Calculated properties

compound, symmetry, system, theory, result
Ga3 In3 P1 Sb5, Pmm2, biaxially strained by -1.2% in the (001) plane, TM, computed band gap 0.00 eV
W2Mo2CrN5, P3m1, P3m1 order with 14% unlike pairs, GGA-PBEsol, density of states within about 0.4 eV of the Fermi level 0.625 states/eV per atom; energy relative to the P3m1 order with 9% unlike pairs 3.766 meV/atom